Calculated properties

When NiMg$_{3}$O$_{4}$ [Pm$\bar{3}$m] is calculated with rigid-ion Morse (force field) (remark: not the ground state), the E$_{mix}$ (ref. MgO and NiO, both Fm$\bar{3}$m) is 1.286 meV atom⁻¹.
We ran PET-OMat-S (machine-learned potential) on NiMgO$_{2}$ [P4/mmm] and found that its E$_{mix}$ (ref. MgO and NiO, both Fm$\bar{3}$m) is -17.16 meV atom⁻¹.